With r2SCAN+rVV10, we obtain for tricarbonyl(1,3-cyclohexadiene)ruthenium adsorbed on a full inhibitor layer of acetylacetone (enol) (bound by Hacac → C5H7O2* + ½ H2; 2.7 per nm²) on clean Cu(111) surface (1.48 nm² cell) (remark: the inhibitors move aside, over an unknown barrier) a shortest distance from the molecule's C to an inhibitor's H of 2.57 Å, a height of the precursor's Ru above the undisturbed layer's top heavy atom of 1.5 Å and a net Bader charge of the adsorbed molecule of -0.08 e.
With RPBE//r2SCAN+rVV10, we obtain for the reaction Ru(EtCp)2 → C14H17Ru* + H* (by C-H scission, on the surface's metal atoms; Ru(EtCp)2 = bis(ethylcyclopentadienyl)ruthenium) on (2×1) oxygen-covered W(110) surface (½ ML in threefold sites) (1.13 nm² cell) (remark: not checked against measurements) a reaction energy (from the separated reactants to the adsorbed products) of 0.94 eV.
With transition-state theory on rev-vdW-DF2//r2SCAN+rVV10, we obtain for the reaction C7H18NSi* + H2O → SiMe3(NEt2) + OH* at a full inhibitor layer of (diethylamino)trimethylsilane (bound by SiMe3(NEt2) → SiC7H18N* + ½ H2; 1.9 per nm²) on clean Ru(0001) surface (1.57 nm² cell, gas at 10 Pa) (remark: r2SCAN+rVV10 missed its lab check on layers' densities and losses; includes a rearrangement of the surface) a Arrhenius activation energy of the reaction from the adsorbed state (250 °C) of 0.57 eV and a log10 of the rate constant of the reaction from the adsorbed state in s⁻¹ (250 °C) of 6.3.
Calculations on the reaction [C9H21NO3Si]H* + Ru(EtCp)2 → [C9H21NO3Si]Ru(EtCp)* + EtCpH (Ru(EtCp)2 = bis(ethylcyclopentadienyl)ruthenium) at a full inhibitor layer of (3-aminopropyl)triethoxysilane (bound by APTES → SiC9H22NO3* + H*; 1.7 per nm²), less one molecule per cell, on amorphous Si3N4 with 4.3 NH2 and 4.3 NH per nm² (1.16 nm² cell, gas at 10 Pa) with transition-state theory on optB88-vdW//r2SCAN+rVV10 (remark: not checked against measurements; its edge-sharing tetrahedra may be unusually reactive; one patch of a glass that a learned potential made; the slab has a lower form; with estimated vibrations) yield a log10 of the rate constant of the reaction from the adsorbed state in s⁻¹ (250 °C) of -16.9.
With transition-state theory on r2SCAN+rVV10, we obtain for the reaction [C4H9S]* + MoCl5 → Cl* + [C4H9S]MoCl4 at a full inhibitor layer of butanethiol (bound by BuSH + OH* → C4H9S* + H2O; 3.8 per nm²), less one molecule per cell, on disordered RuO2 layer on Ru(0001), with 3.8 OH per nm² (a model of ruthenium's native oxide) (1.57 nm² cell, gas at 10 Pa) (remark: not checked against measurements; from a constrained structure, not a true saddle; its electronic state is in doubt; one patch of a glass that a learned potential made; the reference layer relaxed to a lower form; with estimated vibrations) a log10 of the reaction probability per collision (400 °C) of -1.0.
Calculations on the reaction AlCl3 → AlCl2* + Cl* at a full inhibitor layer of butanethiol (bound by BuSH → C4H9S* + ½ H2; 5.9 per nm²) on bare Mo(110) (1.54 nm² cell) with rev-vdW-DF2//r2SCAN+rVV10 (remark: not checked against measurements; other bonds change too; the inhibitors move aside, over an unknown barrier) yield a reaction energy (from the separated reactants to the adsorbed products) of -0.49 eV.
Calculations on the reaction O-H* + RuCpEt(CO)2 → O-Ru(C5H5)(CO)2* + C2H6 (RuCpEt(CO)2 = dicarbonyl(cyclopentadienyl)(ethyl)ruthenium) at a full inhibitor layer of bis(dimethylamino)dimethylsilane (bound by SiMe2(NMe2)2 + H* → SiC4H12N* + C2H7N; 2.1 per nm²) on amorphous SiO2 with 4.1 OH per nm² (1.45 nm² cell, gas at 10 Pa) with transition-state theory on ωB97M-V//r2SCAN+rVV10 (remark: not checked against measurements; a structure isn't fully relaxed; from a constrained structure, not a true saddle; one patch of a glass that a learned potential made; the final products' energy is unknown; the slab has a lower form; with estimated vibrations) yield a log10 of the net rate per site in s⁻¹, ignoring competing reactions (150 °C) of -34.7, a log10 of the net rate per site in s⁻¹, ignoring competing reactions (250 °C) of -28.3 and a log10 of the net rate per site in s⁻¹, ignoring competing reactions (350 °C) of -23.9.
Calculations on dicarbonyl(cyclopentadienyl)cobalt adsorbed on a full inhibitor layer of butanethiol (bound by BuSH → C4H9S* + ½ H2; 6.1 per nm²) on clean Co(0001) surface (1.47 nm² cell, gas at 10 Pa) with transition-state theory on optB88-vdW//r2SCAN+rVV10 (remark: not checked against measurements; with estimated vibrations) yield a log10 of the equilibrium fractional coverage by the intact molecule, ignoring reactions (250 °C) of -9.6.
Calculations on bis(ethylcyclopentadienyl)ruthenium adsorbed on a full inhibitor layer of p-toluidine (bound by toluidine → C7H8N* + ½ H2; 5.6 per nm²), less one molecule per cell, on clean TiN(100) (1.78 nm² cell, gas at 10 Pa) with transition-state theory on rev-vdW-DF2//r2SCAN+rVV10 (remark: not checked against measurements; with estimated vibrations) yield a log10 of the equilibrium fractional coverage by the intact molecule, ignoring reactions (250 °C) of -8.9.
Calculations on tetrakis(ethylmethylamido)hafnium adsorbed on a full inhibitor layer of ethanol (bound by EtOH + OH* → C2H5O* + H2O; 5.9 per nm²), less one molecule per cell, on amorphous HfO2 with 6.7 OH per nm² (1.19 nm² cell, gas at 10 Pa) with transition-state theory on rev-vdW-DF2//r2SCAN+rVV10 (remark: not checked against measurements; crowded by its periodic images; one patch of a glass that a learned potential made; with estimated vibrations) yield a log10 of the equilibrium fractional coverage by the intact molecule, ignoring reactions (250 °C) of -9.3.
With transition-state theory on r2SCAN+rVV10, we obtain for H2 adsorbed on amorphous MoO3 with 4.1 OH per nm² (a model of molybdenum's native oxide), carrying the product of O-H* + Ru(EtCp)(NC4H4) → O-Ru(EtCp)* + pyrrole (1.46 nm² cell, gas at 10 Pa) (remark: not checked against measurements; one patch of a glass that a learned potential made; the precursor's own reaction is doubtful) a log10 of the equilibrium fractional coverage by the intact molecule, ignoring reactions (250 °C) of -7.4.
With HSE06-D3(BJ)//r2SCAN+rVV10, we obtain for the reaction [C6H6N]* + MoO2Cl2 → Cl* + [C6H6N]MoO2Cl at a full inhibitor layer of aniline (bound by aniline + OH* → C6H6N* + H2O; 3.6 per nm²), less one molecule per cell, on native oxide of Co metal (wurtzite CoO(0001) model, 5.7 bridging OH groups per nm²) (1.40 nm² cell) (remark: not checked against measurements; other bonds change too) a reaction energy (from the separated reactants to the separated products) of -0.42 eV.
With transition-state theory on r2SCAN+rVV10, we obtain for the reaction MoO2Cl2 → MoO2Cl* + Cl* at a full inhibitor layer of aniline (bound by aniline → C6H6N* + ½ H2; 3.9 per nm²) on bare cubic TaN(100), distorted (1.54 nm² cell, gas at 10 Pa) (remark: not checked against measurements; a surface atom is drawn up, over an unknown barrier; from a constrained structure, not a true saddle; its electronic state is in doubt; the adsorbed precursor is ionized, so this holds only at about one per cell; the ideal slab's distortion is peculiar to this cell; the top may be a constrained point on the way into the layer; with estimated vibrations) a log10 of the prefactor of the reaction from the adsorbed state in s⁻¹ (400 °C) of 12.2 and a log10 of the rate constant of the reaction from the adsorbed state in s⁻¹ (400 °C) of 6.3.
With transition-state theory on HSE06-D3(BJ)//r2SCAN+rVV10, we obtain for the reaction Hf(OtBu)4 → Hf(OtBu)3* + OtBu* (Hf(OtBu)4 = tetrakis(tert-butoxo)hafnium) on amorphous Al2O3 with 7.2 × 10¹⁴ F atoms/cm² (2.22 nm² cell, gas at 10 Pa) (remark: r2SCAN+rVV10 missed its lab check on sticking probabilities; a higher saddle may lie on the way; an unconfirmed saddle; includes a rearrangement of the surface; one patch of a glass that a learned potential made; the slab has a lower form; with estimated vibrations) a log10 of the net rate per site in s⁻¹, ignoring competing reactions (150 °C) of 4.1, a log10 of the net rate per site in s⁻¹, ignoring competing reactions (250 °C) of 4.0, a log10 of the net rate per site in s⁻¹, ignoring competing reactions (350 °C) of 4.0 and a log10 of the net rate per site in s⁻¹, ignoring competing reactions (450 °C) of 4.0.
Calculations on MoO2Cl2 adsorbed on a full inhibitor layer of (dimethylamino)trimethylsilane (bound by SiMe3(NMe2) + H* → SiC3H9* + C2H7N; 2.8 per nm²), less one molecule per cell, on wurtzite-phase ZnO(0001) hydroxylated to a coverage of 5.6 bridge-bonded OH per nm² (1.44 nm² cell) with rev-vdW-DF2//r2SCAN+rVV10 (remark: not checked against measurements; includes a rearrangement of the surface; the polar slab has an unscreened field) yield a molecular adsorption energy (negative if bound) of -2.00 eV.
With transition-state theory on rev-vdW-DF2//r2SCAN+rVV10, we obtain for MoCl5 adsorbed on a full inhibitor layer of butanethiol (bound by BuSH + OH* → C4H9S* + H2O; 3.1 per nm²), less one molecule per cell, on amorphous Ta2O5 surface bearing 4.7 OH groups per nm² (1.27 nm² cell) (remark: not checked against measurements; one patch of a glass that a learned potential made; the slab has a lower form; with estimated vibrations) a Arrhenius activation energy of molecular desorption (400 °C) of 1.24 eV, a log10 of the rate constant of molecular desorption in s⁻¹ (250 °C) of 5.4, a log10 of the rate constant of molecular desorption in s⁻¹ (400 °C) of 8.1 and a log10 of the rate constant of molecular desorption in s⁻¹ (550 °C) of 9.7.
Calculations on MoO2Cl2 adsorbed on a full inhibitor layer of trimethoxy(propyl)silane (bound by Si(nPr)(OMe)3 + H* → SiC5H13O2* + CH4O; 2.0 per nm²), less one molecule per cell, on a-WO3 surface (4.1 OH nm⁻²) representing the native oxide of tungsten (1.46 nm² cell) with ωB97M-V//r2SCAN+rVV10 (remark: not checked against measurements; one patch of a glass that a learned potential made) yield a molecular adsorption energy (negative if bound) of -0.65 eV.
Calculations on the reaction MoO2(acac)2 → C10H13MoO6* + H* (by C-H scission; MoO2(acac)2 = bis(acetylacetonato)dioxomolybdenum) on clean Pt(111) surface (1.67 nm² cell) with r2SCAN+rVV10 (remark: its electronic state is in doubt) yield a Bader charge of the reacting Pt atom at the transition state of 0.05 e, a Bader charge of the reacting C atom at the transition state of -0.10 e and a Bader charge of the reacting H atom at the transition state of 0.08 e.
Calculations on H2 adsorbed on Cu2O(100) with 5.6 bridging OH per nm² (a model of copper's native oxide), carrying the product of O-H* + Ru(acac)2(CO)2 → O-Ru(acac)(CO)2* + Hacac (1.43 nm² cell) with r2SCAN+rVV10 (remark: the precursor's own reaction is doubtful; the reference surface relaxed to a lower form) yield a change in the cell's dipole moment on adsorption (positive if its positive end points outward) of 0.20 e Å, a zero-point correction to the adsorption energy of 0.17 eV and a harmonic entropy of adsorption (250 °C, 1 bar) of -124 J/(mol K).
Calculations on the reaction MoH2(PhEt)* + H2 → MoH2(H2)* + PhEt on Si(100)-(2×1), with one H on each dimer atom, carrying the product of Mo(PhEt)2 → Mo(PhEt)* + PhEt (with further changes of bonds) (1.18 nm² cell) with HSE06-D3(BJ)//r2SCAN+rVV10 (remark: not checked against measurements; a lower path may exist; the precursor's own reaction is doubtful; the products lie above the transition state) yield an activation barrier (from the adsorbed state) of 1.78 eV and a transition-state energy (relative to the separated reactants) of 1.68 eV.
Calculations on the reaction Ru(tmm)(CO)3 → C7H5O3Ru* + H* (by C-H scission; Ru(tmm)(CO)3 = tricarbonyl(trimethylenemethane)ruthenium) on clean NiAl(110) (0.92 nm² cell) with r2SCAN+rVV10 (remark: this method missed its lab check on barriers; a higher saddle may lie on the way) yield a transition-state energy (relative to the separated reactants) of -0.88 eV.